First-principles data

Crystal & Symmetry & System & Method & Remark & Result \\
\hline
nickel silicide NiSi & Pnma & self-supporting film (orientation (001), thickness 1.67 nm), slab of 24 atomic layers cleaved to leave Si 0.59 Å above the underlying Ni plane on each face & r²SCAN & this method missed its lab check on elements' work functions & work function 4.53 eV \\
gas-phase reaction BMe3 + HF → BMe2F + CH4 & - & - & r2SCAN-D4//PBE0-D3(BJ) & - & reaction enthalpy at 298 K -154.3 kJ/mol \\
wurtzite AlN:Zn (18.8% of cation sites) with compensating N vacancies (6.25% of N sites) & - & fully relaxed Al$_{39}$Zn$_{9}$N$_{45}$ supercell, one special quasi-random structure & HSE & the same calculation in r2SCAN+rVV10 missed its lab check & electromechanical coupling kt² 6.9 % \\
hexagonal GaN & - & B substituting for Ga paired with B substituting for Ga, +1 charge state, S = 1/2, symmetry close to C1 & DD-PBE0 on HSE06 geometries & - & net spin on all the B atoms -0.01 electrons; net spin on all the Ga atoms 0.00 electrons; net spin on all the N atoms 1.01 electrons \\
bare amorphous InGaZnO$_{4}$ substrate & - & F atom (bonded to Zn of the surface) of intact adsorbed ClF3, at a coverage of 0.86/nm² & HSE06 ΔSCF on r2SCAN+rVV10 geometries & not checked against measurements; one small patch, and a learned potential made the glass; partly dissociated, with a bond stretched by over 18%; at best metastable, as a reacted form is lower & core-level F 1s binding-energy shift (relative to F bonded to Cl in gaseous ClF3, 1.71 Å from its heavy neighbour) -2.54 eV \\
reaction TaNI* → TaN* + I* on N-terminated ε-TaN(10-11) & - & - & r2SCAN+rVV10//rev-vdW-DF2 & this method puts whole depositions too far uphill & reaction energy (each species adsorbed separately) -0.05 eV \\
gas-phase reaction Al(CH3CH(CH2)CH3)2(iPr-amd) → Al(CH3CH(CH2)CH3)(iPr-amd) + CH3CH(CH2)CH3 & - & iPr-amd: N,N'-diisopropylacetamidinate & ωB97M-V//PBE0-D3(BJ) & not checked against measurements & reaction enthalpy at 298 K 360.2 kJ/mol \\
S substituting for Al at the coincidence interface of Al3Sc(111) with Si-terminated 3C-SiC(111) & - & substitutional solute on the Al sublattice at 1.2 Å from the interfacial plane, 1.16 nm² per solute, 4:13 supercell matching, rotation 13.9°, in-plane strain in SiC of 4.1% and 4.1% & r²SCAN & not checked against measurements; an idealized interface, with no sites tried inside the SiC & segregation energy from a substitutional site in bulk Al3Sc (negative if bound) -1.26 eV \\
V2AlC & P63/mmc & Co migration by the vacancy mechanism, on Al's site, paired with a vacancy of Al & r²SCAN & this method missed its lab check & activation energy of diffusion at a fixed vacancy concentration 1.09 eV \\
amorphous In-Zn mixed oxide with a molar In-to-Zn ratio of 1:5 & - & Zn atom (bonded to 3 O; 2.44 Å from the defect) at interstitial H (charge -1; as a hydroxyl; nearest metals Zn at 2.3 Å, Zn at 2.4 Å, Zn at 2.4 Å, Zn at 2.5 Å and In at 2.8 Å) & r²SCAN & not checked against measurements; a learned potential made the glass; it may ionize in a larger cell; metals trap two of the electrons, and in HSE06 such forms are almost never as stable as charge +1; without the cell's charged background, about 0.2 eV higher per unit of positive charge; with the core hole its sign may differ & initial-state Zn 1s binding-energy shift (relative to its element's mean in the defect-free film) 0.94 eV; initial-state Zn 1s binding-energy shift (relative to the same atom without the defect) -0.09 eV \\
unsaturated bond on a Ge atom bonded to three other Ge atoms, close to the interface of GeO$_{2}$ on Ge(001) & - & 0.9 Å into the Ge from interface 1, total charge 0, reaction: Ge• + HF → Ge-F + H & r2SCAN+rVV10 & one path at one site in one model; a route with other bond changes is lower; may include a change elsewhere in the stack; not checked against measurements & forward barrier 1.84 eV \\
amorphous Ga-Zn mixed oxide with a molar Ga-to-Zn ratio of 1:2 & - & O atom (bonded to 1 Ga and 3 Zn; 3.19 Å from the defect) at an O vacancy holding one H (charge -1; as H on metal; the missing O was bonded to 2 Ga and 1 Zn; nearest metals Zn at 1.6 Å, Ga at 1.8 Å, Zn at 3.0 Å, Ga at 3.2 Å and Zn at 3.3 Å) & HSE06 on r2SCAN geometries & such values missed their lab check; a learned potential made the glass; metals trap two of the electrons, and in HSE06 such forms are almost never as stable as charge +1 & quadrupole coupling C_Q of ¹⁷O 3.20 MHz \\